crystal & system & theory & remark & result \\
\hline
Ru(0001) surface covered by disordered RuO$_2$ with 3.8 OH/nm² (Ru native-oxide model) & reaction C4H9S* + H2O → BuSH + OH* at a full inhibitor layer of butanethiol (bound by BuSH + OH* → C4H9S* + H2O; 3.8 per nm²), surface cell area 1.57 nm² & rev-vdW-DF2//r2SCAN+rVV10 & r2SCAN+rVV10 missed its lab check on layers' densities and losses; its electronic state is in doubt; one patch of a glass that a learned potential made & ΔE$_r$ for forming the adsorbed products from the non-interacting reactants 1.07 eV; ΔE$_r$ for non-interacting reactants going to non-interacting products 1.56 eV; energy of desorption of the volatile product 0.49 eV \\
non-crystalline SiO$_2$ with 4.1 surface OH groups per square nanometer & bis(ethylcyclopentadienyl)ruthenium adsorbed on a full inhibitor layer of (dimethylamino)dimethyl(3,3,3-trifluoropropyl)silane (bound by SiMe2(C2H4CF3)(NMe2) + H* → SiC5H10F3* + C2H7N; 2.1 per nm²), surface cell area 1.45 nm² & ωB97M-V//r2SCAN+rVV10 & not checked against measurements; one patch of a glass that a learned potential made; the slab has a lower form & adsorption energy of the intact molecule, negative when bound -0.94 eV \\
non-crystalline Al$_2$O$_3$ with 7.2 surface OH groups per square nanometer & reaction O-H* + MoO2Cl2 → O-MoO2Cl* + HCl at a full inhibitor layer of butylsilane (bound by SiH3(nBu) + H* → SiC4H11* + H2; 2.7 per nm²), surface cell area 1.11 nm² & r2SCAN+rVV10 & one patch of a glass that a learned potential made; the slab has a lower form & Bader charge on the reacting O atom in the transition state -1.49 e; Bader charge on the reacting H atom in the transition state 0.49 e; Bader charge on the reacting Mo atom in the transition state 2.60 e; Bader charge on the reacting Cl atom in the transition state -0.58 e \\
O-Ru(dmpd)*-decorated amorphous Ta$_2$O$_5$ (4.7 OH per nm²), made by O-H* + Ru(dmpd)2 → O-Ru(dmpd)* + Hdmpd & reaction Ru(dmpd)* + H2 → RuH* + Hdmpd, surface cell area 1.27 nm² & rev-vdW-DF2//r2SCAN+rVV10 & not checked against measurements; one patch of a glass that a learned potential made; the precursor's own reaction is doubtful; the reference surface relaxed to a lower form; the slab has a lower form & ΔE$_r$ for forming the adsorbed products from the non-interacting reactants -0.18 eV; ΔE$_r$ for non-interacting reactants going to non-interacting products 2.89 eV; energy of the separated products relative to the separated reactants, with surface annealing 2.33 eV; energy of desorption of the volatile product 3.07 eV \\
non-crystalline HfO$_2$ with 6.7 surface OH groups per square nanometer & reaction [C3H7O]* + Hf(NMe2)4 → NMe2* + [C3H7O]Hf(NMe2)3 (Hf(NMe2)4 = tetrakis(dimethylamido)hafnium) at a full inhibitor layer of isopropanol (bound by iPrOH + OH* → C3H7O* + H2O; 5.0 per nm²), surface cell area 1.19 nm² & ωB97M-V//r2SCAN+rVV10 & not checked against measurements; from a constrained structure, not a true saddle; one patch of a glass that a learned potential made; the top may be a constrained point on the way into the layer & ΔE$_{TS}$ (vs. separated reactants) 1.54 eV \\
distorted cubic TaN(100), bare & reaction Mo(PhEt)2 → C16H19Mo* + H* (by C-H scission, on the surface's metal atoms; Mo(PhEt)2 = bis(ethylbenzene)molybdenum), 10 Pa gas pressure, 1.54 nm² cell & transition-state theory on rev-vdW-DF2//r2SCAN+rVV10 & this method missed its lab check on sticking probabilities; a higher saddle may lie on the way; a structure isn't fully relaxed; its electronic state is in doubt; the adsorbed molecule has a nearly broken bond; the ideal slab's distortion is peculiar to this cell & base-10 logarithm of the per-site net rate in s⁻¹ at 150 °C, assuming no competing reactions 4.2; base-10 logarithm of the per-site net rate in s⁻¹ at 250 °C, assuming no competing reactions 4.1; base-10 logarithm of the per-site net rate in s⁻¹ at 350 °C, assuming no competing reactions 4.0; base-10 logarithm of the per-site net rate in s⁻¹ at 450 °C, assuming no competing reactions 3.8 \\
bare tungsten(110) & tris(methylcyclopentadienyl)yttrium adsorbed on a full inhibitor layer of aniline (bound by aniline → C6H6N* + ½ H2; 2.7 per nm²), 10 Pa gas pressure, 1.48 nm² cell & transition-state theory on rev-vdW-DF2//r2SCAN+rVV10 & not checked against measurements; with estimated vibrations & lg θ$_{eq}$ for molecular adsorption at 250 °C, with no reactions considered -6.7 \\
amorphous MoO$_3$ slab with a surface OH density of 4.1 per nm², modeling the native oxide on molybdenum & reaction [C2H3O2]* + MoO2Cl2 → Cl* + [C2H3O2]MoO2Cl* at a full inhibitor layer of acetic acid (bound by AcOH + OH* → C2H3O2* + H2O; 4.1 per nm²), less one molecule per cell,, surface cell area 1.46 nm² & ωB97M-V//r2SCAN+rVV10 & not checked against measurements; a structure isn't fully relaxed; one patch of a glass that a learned potential made; the reference layer relaxed to a lower form & ΔE$_r$ for forming the adsorbed products from the non-interacting reactants -0.85 eV \\
TiN(100) (clean surface) & reaction Rh(acac)3 → Rh(acac)2* + acac* (Rh(acac)3 = tris(acetylacetonato)rhodium), surface cell area 1.78 nm² & optB88-vdW//r2SCAN+rVV10 & r2SCAN+rVV10 missed its lab check on barriers; a higher saddle may lie on the way; crowded by its periodic images; the adsorbed molecule has a nearly broken bond & activation barrier relative to the adsorbed state 0.72 eV \\
Cu native-oxide surrogate, Cu$_2$O(100) with 5.6 bridging OH per square nanometer & reaction C2H5O* + H2O → EtOH + OH* at a full inhibitor layer of ethanol (bound by EtOH + OH* → C2H5O* + H2O; 5.6 per nm²), surface cell area 1.43 nm² & HSE06-D3(BJ)//r2SCAN+rVV10 & r2SCAN+rVV10 missed its lab check on layers' densities and losses & activation barrier relative to the adsorbed state 0.81 eV; ΔE$_{TS}$ (vs. separated reactants) 0.70 eV; ΔE$_r$ for non-interacting reactants going to non-interacting products 0.18 eV \\
bare Ru(0001) & tricarbonyl(trimethylenemethane)ruthenium adsorbed on a full inhibitor layer of butyl(dimethylamino)dimethylsilane (bound by SiMe2(nBu)(NMe2) → SiC8H20N* + ½ H2; 1.9 per nm²), 1.57 nm² cell & r2SCAN+rVV10 & not checked against measurements; it binds more strongly between the inhibitors & adsorption energy of the intact molecule, negative when bound -0.31 eV \\
bare Cu(111) & reaction Ru(tmm)(CO)3 → Ru(tmm)(CO)2* + CO* (Ru(tmm)(CO)3 = tricarbonyl(trimethylenemethane)ruthenium) at a full inhibitor layer of butylamine (bound by BuNH2 → C4H10N* + ½ H2; 6.1 per nm²), 1.48 nm² cell, gas at 10 Pa & transition-state theory on optB88-vdW//r2SCAN+rVV10 & not checked against measurements; a surface atom is drawn up, over an unknown barrier; from a constrained structure, not a true saddle; the final products' energy is unknown; with estimated vibrations & base-10 logarithm of the per-site net rate in s⁻¹ at 150 °C, assuming no competing reactions -51.6; base-10 logarithm of the per-site net rate in s⁻¹ at 250 °C, assuming no competing reactions -42.0; base-10 logarithm of the per-site net rate in s⁻¹ at 350 °C, assuming no competing reactions -35.4 \\
amorphous WO3 with 4.1 OH per nm² (a model of tungsten's native oxide), carrying the product of O-H* + Mo(MeCp)(CO)2(NO) → O-Mo(CO)2(NO)* + MeCpH & reaction Mo(CO)2(NO)* + H2 → Mo(CO)(NO)(H2)* + CO, surface cell area 1.46 nm² & r2SCAN+rVV10 & not checked against measurements; an approximate top, which may be no true saddle; one patch of a glass that a learned potential made; the precursor's own reaction is doubtful & ΔE$_{TS}$ (vs. separated reactants) 1.21 eV \\
silicon (100)-(2×1) surface in which every dimer carries one NH$_2$ group and one hydrogen atom (NH$_2$ always on the same side of the row) & reaction Si-H* + HfCl4 → Si-HfCl3* + HCl, surface cell area 1.18 nm² & rev-vdW-DF2//r2SCAN+rVV10 & not checked against measurements & ΔE$_r$ for forming the adsorbed products from the non-interacting reactants 0.42 eV; ΔE$_r$ for non-interacting reactants going to non-interacting products 0.77 eV; energy of the separated products relative to the separated reactants, with surface annealing 0.62 eV; energy of desorption of the volatile product 0.35 eV \\
bare Mo(110) & reaction MoCp2H2 → MoH(C5H5)2* + H* (MoCp2H2 = bis(cyclopentadienyl)dihydridomolybdenum) at a full inhibitor layer of acetic acid (bound by AcOH → C2H3O* + O* + ½ H2; 3.9 per nm²), 1.54 nm² cell & r2SCAN+rVV10 & not checked against measurements; a higher saddle may lie on the way; a spectator ligand has slipped on or left its metal & activation barrier relative to the adsorbed state 0.77 eV \\
clean (010) surface of orthorhombic NiSi (Pnma, b < a and b < c) & reaction MoO2Cl2 → MoOCl2* + O* at a full inhibitor layer of (dimethylamino)trimethylsilane (bound by SiMe3(NMe2) → SiC5H14N* + ½ H2; 0.9 per nm²), surface cell area 1.13 nm² & rev-vdW-DF2//r2SCAN+rVV10 & not checked against measurements; the slab has a lower form & ΔE$_r$ for forming the adsorbed products from the non-interacting reactants -2.62 eV \\
chlorine-passivated Si$_{0.5}$Ge$_{0.5}$(100)-(2×1) surface with a single Cl on every dimer atom & reaction Cl* + SiH3Cl → H* + SiH2Cl2, surface cell area 1.22 nm² & r2SCAN+rVV10 & one random arrangement of the alloy & d$_{TS}$(Si–Cl) of the bond formed in the reaction 2.49 Å; d$_{TS}$(H–Si) of the bond formed in the reaction 1.63 Å; d$_{TS}$(Cl–Si) of the bond cleaved in the reaction 2.32 Å; d$_{TS}$(Si–H) of the bond cleaved in the reaction 1.70 Å; lower bound on the imaginary frequency of the transition state 249 cm^-1; ZPE contribution to the energy of the transition state measured from the separated reactants 0.01 eV \\
β-Si$_3$N$_4$(0001) surface terminated with 6.0 Si-H and 6.0 NH groups per nm² & tricarbonyl(trimethylenemethane)ruthenium adsorbed, 10 Pa gas pressure, 1.50 nm² cell & transition-state theory on r2SCAN+rVV10 & not checked against measurements & lg θ$_{eq}$ for molecular adsorption at 250 °C, with no reactions considered -8.7 \\
bare platinum(111) & reaction C5H7O2* + H2O → Hacac + OH* at a full inhibitor layer of acetylacetone (enol) (bound by Hacac → C5H7O2* + ½ H2; 2.4 per nm²), surface cell area 1.67 nm² & r2SCAN+rVV10 & this method missed its lab check on layers' densities and losses; a higher saddle may lie on the way & activation barrier relative to the adsorbed state 1.53 eV; ΔE$_{TS}$ (vs. separated reactants) 1.07 eV \\
bare CoSi2(111), ending in a Si-Co-Si trilayer & reaction aniline → C6H6N* + H* (by C-H scission), 1.10 nm² cell, gas at 10 Pa & transition-state theory on r2SCAN+rVV10 & this method missed its lab check on sticking probabilities; assumes that the H is carried off & base-10 logarithm of the per-site net rate in s⁻¹ at 150 °C, assuming no competing reactions 4.0; base-10 logarithm of the per-site net rate in s⁻¹ at 250 °C, assuming no competing reactions 3.5; base-10 logarithm of the per-site net rate in s⁻¹ at 350 °C, assuming no competing reactions 2.8; base-10 logarithm of the per-site net rate in s⁻¹ at 450 °C, assuming no competing reactions 2.2 \\
4H-SiC(0001), with one H on each top Si atom & reaction Si-H* + MoF6 → Si-MoF5* + HF, 0.98 nm² cell & r2SCAN+rVV10 & on the hexagonally stacked one of this polytype's two terraces & Mo–Si bond length of the newly formed bond in the product 2.82 Å \\
hydroxylated rutile SnO2(110), with 4.7 terminal OH and 4.7 bridging OH per nm² & reaction O-H* + MoO2Cl2 → O-MoO2Cl* + HCl at a full inhibitor layer of (dimethylamino)trimethylsilane (bound by SiMe3(NMe2) + H* → SiC3H9* + C2H7N; 2.3 per nm²), less one molecule per cell,, 1.29 nm² cell, gas at 10 Pa & transition-state theory on HSE06-D3(BJ)//r2SCAN+rVV10 & not checked against measurements; sensitive to the slab's thickness; with estimated vibrations & base-10 logarithm of the per-site net rate in s⁻¹ at 250 °C, assuming no competing reactions 3.5; base-10 logarithm of the per-site net rate in s⁻¹ at 400 °C, assuming no competing reactions 2.7; base-10 logarithm of the per-site net rate in s⁻¹ at 550 °C, assuming no competing reactions 2.2 \\